Simulation summary

Q: What does vdW-DF-cx give for YLu2Sc3Pd6 (space group Immm) (remark: doubtful: it includes the strain energy of another functional's geometry)?
A: The ΔE_f is -0.88 eV/atom.

Q: What does LDA give for monoclinic Sc2Hf2N3 (space group C2/m) (remark: doubtful: it includes the strain energy of another functional's geometry)?
A: The ΔE_f is -2.22 eV/atom.

Task: estimate the MACE-MPA-0 (machine-learned potential) result for CsRb3RhO4 (space group Cm).
Answer: ΔE_f -1.21 eV/atom

Task: estimate the HSE06+D3(BJ) result for a 2D slab of trigonal NiTeS (space group P3m1) (1 ML) (remark: doubtful: it includes the strain energy of another functional's geometry).
Answer: ΔE_f -0.09 eV/atom

Task: estimate the LDA result for triclinic Ta2Se8ICl (space group P1) (remark: doubtful: it includes the strain energy of another functional's geometry).
Answer: ΔE_f -0.56 eV/atom

Q: What does r²SCAN give for WCoGe (space group P-62m)?
A: The ΔE_f is 0.12 eV/atom.

Q: What does PET-OMat-S+D3(BJ) (machine-learned potential) give for triclinic Sn3Se2S4 (space group P-1)?
A: The ΔE_f is -0.49 eV/atom.

Q: What does PET-OMat-S (machine-learned potential) give for orthorhombic W2Mo4RuIr (space group Pmmm)?
A: The ΔE_f is -0.02 eV/atom.

Q: What does LDA give for cubic W3Cr (space group Fm-3m)?
A: The ΔE_f is 0.06 eV/atom.

Task: estimate the GGA-PBEsol result for cubic Cr2CoGe (space group F-43m) (remark: doubtful).
Answer: ΔE_f -0.03 eV/atom

Task: estimate the rev-vdW-DF2 result for monoclinic Mg2AlGaS5 (space group C2/m).
Answer: ΔE_f -1.28 eV/atom

Task: estimate the PET-OMat-S (machine-learned potential) result for TiNi2Cu (space group Pmmn).
Answer: ΔE_f -0.34 eV/atom